crystal  case  method  remark  O K-edge absorption intensity at the top of peak 1 of 3 (as a cross section) [Mb]  O K-edge XANES peak height (absolute cross section, 2nd of 3 peaks) [Mb]  oxygen K-edge X-ray absorption cross section at peak 3 of 3 [Mb]
InGaZnO4 in the amorphous phase  O atom (neighbours Ga at 1.95 Å (which has 3 O), Ga at 1.96 Å (5 O), In at 2.06 Å (4 O); 2.37 Å from the defect) at an O vacancy (charge 0; the missing O was bonded to 2 In, 1 Ga and 1 Zn; nearest metals Ga at 1.4 Å, In at 2.0 Å, Zn at 2.5 Å, In at 2.7 Å and Zn at 3.2 Å), 1 eV line broadening, absolute energy scale set by the measured peak of ZnO  r2SCAN with half a core hole  not checked against measurements; a learned potential made the glass  0.87  1.11  0.68